DFT results

compound	system	theory	remark	result
methyl alcohol adsorbed on an uncovered aluminum (111) surface	non-dissociative adsorption, θ = 0.91 nm⁻²	r2SCAN+rVV10	some Bader basins are ill defined	net Bader charge on the adsorbate -0.11 e
atomic H adsorbed on Si-terminated HfSi(210) (axes b < c < a)	-	rev-vdW-DF2	-	net Bader charge on the adsorbate -0.54 e; work function change on adsorption (one adsorbate per 1.07 nm²) -0.01 eV; highest harmonic wavenumber of the adsorbate 1331 cm-1
adsorbed SO2 on a bare monoclinic ZrO2 (-111) surface	non-dissociative adsorption, θ = 0.75 nm⁻²	r2SCAN+rVV10	-	net Bader charge on the adsorbate -0.11 e; vacuum level shift on adsorption 0.25 eV
Co(CO)2 on Co/Si-terminated CoSi(100)	-	rev-vdW-DF2	-	net Bader charge on the adsorbate -0.52 e; work function change on adsorption (one adsorbate per 1.17 nm²) 0.61 eV; highest harmonic wavenumber of the adsorbate 1988 cm-1
Mo(CH3)F4 on the (110) surface of molybdenum	-	rev-vdW-DF2	some starts fell apart, so it may be short-lived	net Bader charge on the adsorbate -1.42 e; work function change on adsorption (one adsorbate per 1.12 nm²) 0.78 eV; highest harmonic wavenumber of the adsorbate 3006 cm-1
acetic acid adsorbed on bare cubic TaN(100), distorted	non-dissociative adsorption, θ = 0.65 nm⁻²	r2SCAN+rVV10	the thin slab distorts; the surface is metastable, as it has a lower form; at best metastable, as a reacted form is lower in r2SCAN+rVV10	net Bader charge on the adsorbate -0.38 e; work function change on adsorption -0.17 eV
RhCl adsorbed on the Rh(211) surface precovered with 7.5 × 10^14 O atoms/cm²	surface cell area 1.07 nm²	rev-vdW-DF2	the layer rearranges into a higher form than its reference, and a lower one may exist	net Bader charge on the adsorbate 0.11 e; work function change on adsorption 0.29 eV; highest harmonic wavenumber of the adsorbate 290 cm-1
H2 coadsorbed with EtCp on Ru(0001) (EtCp preadsorbed at 1.3 nm⁻²)	surface cell area 1.59 nm²	rev-vdW-DF2	an adsorbed state may be short-lived	net Bader charge on the adsorbate -0.08 e; work function change on adsorption -0.07 eV; highest harmonic wavenumber of the adsorbate 2122 cm-1
H2O adsorbed on α-quartz SiO2(10-10) with 7.6 vicinal silanols per nm²	non-dissociative adsorption, θ = 0.76 nm⁻²	r2SCAN+rVV10	-	net Bader charge on the adsorbate 0.03 e; vacuum level shift on adsorption -0.11 eV
SiCl4 adsorbed on Si-terminated NiSi2(111) precovered with 2.6 Me-amd per nm²	1.54 nm² cell, Me-amd: N,N'-dimethylacetamidinate	rev-vdW-DF2	-	net Bader charge on the adsorbate -0.14 e; work function change on adsorption 0.37 eV; highest harmonic wavenumber of the adsorbate 584 cm-1
adsorbed SiH3(NiPr2) on the Si0.5Ge0.5(100)-2×1 surface with singly H-terminated dimers (one H per dimer atom)	non-dissociative adsorption, θ = 0.82 nm⁻²	r2SCAN+rVV10	one random arrangement of the alloy	net Bader charge on the adsorbate -0.01 e; vacuum level shift on adsorption -0.13 eV
N2 adsorbed on bare Cu2O(111)	coverage 0.81 per nm², intact	r2SCAN+rVV10	distant slab atoms move, so it may depend on the cell's size; the surface is metastable, as it has a lower form	net Bader charge on the adsorbate -0.10 e; vacuum level shift on adsorption -0.25 eV